1. O vacancy near the interface of amorphous SiO$_2$ on monolayer MoS$_2$, at a depth of 5.1 Å in amorphous SiO$_2$ from interface 1, 2-fold coordinated by Si: HISS (remark: one site in one model; not converged with the cell's size; the same calculation in HSE06 missed its lab check) trap level E$_t$(+2/0) measured from E$_V$ of the MoS$_2$ monolayer 0.22 eV